amorphous Y2O3, Ge on Y's site, mean over sites by r²SCAN (remark: the same calculation in HSE06 failed its lab check; a learned potential made the glass) → (1+/0) donor level above the valence band 3.03 eV, (0/1-) acceptor level above the valence band 1.53 eV, (1+/1-) transition level above the valence band 2.28 eV